r²SCAN gives Li2PbGeS4 (space group I-42m, #121) a calculated band gap of 2.64 eV. Experimentally, Li2PbGeS4 (I-42m) has a band gap of 2.41 eV (tetragonal).
GGA-PBEsol gives CsNaSn2O3 (space group C2) a bulk modulus of 16 GPa.